Within DFT (PBEsol), Cd$_3$Hg$_3$Se$_5$Te (P3m1) (remark: without LO-TO splitting) is found to have a highest-frequency Γ mode without LO–TO splitting of 188 1/cm.